DFT results

Task: estimate the r²SCAN result for Zr5Sn3C (#193).
Answer: ωp 2.63 eV, vF,rms 2.82 ×10⁵ m/s, interconnect figure of merit ρλ 21.7 ×10⁻¹⁶ Ω m², minimum plasma frequency 2.17 eV, maximum plasma energy ħω_p 3.37 eV and resistivity–mean free path product along the best axis 13.3 ×10⁻¹⁶ Ω m²

Q: What does r²SCAN give for CoZn7 (#225)?
A: The ωp is 6.07 eV, the vF,rms is 6.90 ×10⁵ m/s, the interconnect figure of merit ρλ is 11.4 ×10⁻¹⁶ Ω m² and the charge-current spin polarization Pj is 48 %.

Q: What does r²SCAN give for BaSc2S3 (P-3m1)?
A: The ωp is 4.03 eV, the vF,rms is 5.44 ×10⁵ m/s, the interconnect figure of merit ρλ is 18.2 ×10⁻¹⁶ Ω m², the minimum plasma frequency is 3.64 eV, the maximum plasma energy ħω_p is 4.21 eV and the resistivity–mean free path product along the best axis is 16.4 ×10⁻¹⁶ Ω m².

Q: What does r²SCAN give for ScMgZr2 (#123)?
A: The ωp is 2.90 eV, the vF,rms is 2.38 ×10⁵ m/s, the interconnect figure of merit ρλ is 15.8 ×10⁻¹⁶ Ω m², the minimum plasma frequency is 1.81 eV, the maximum plasma energy ħω_p is 3.31 eV and the resistivity–mean free path product along the best axis is 12.2 ×10⁻¹⁶ Ω m².